Calculated properties

Crystal & Symmetry & Functional & Shear elastic modulus [GPa] & E [GPa] & Poisson's coefficient ν & Density [g/cc] & Hydrostatic bulk modulus [GPa] & Universal anisotropy index A^U & experiment \\
\hline
BaH2SiP4O14 & P-1 & DFT-r2SCAN & 37.0 & 91.5 & 0.24 & 3.32 & 51.0 & 1.8 & - \\
AlSr3Sb3 & Cmce & r2SCAN+rVV10 & 21.2 & 53.9 & 0.27 & 4.56 & 38.7 & 0.14 & density 4.58 g/cm³ (orthorhombic, calculated from the unit cell, X-ray diffraction), bulk modulus 34.2 GPa (speed of sound) \\
CuCo2Zr2 & Immm & DFT-r2SCAN & 40.8 & 112 & 0.37 & 7.82 & 145 & 0.69 & - \\
Al3Ir2NiHf2Sc & Amm2 & DFT-r2SCAN & 56.9 & 153 & 0.34 & 10.4 & 158 & 4.3 & - \\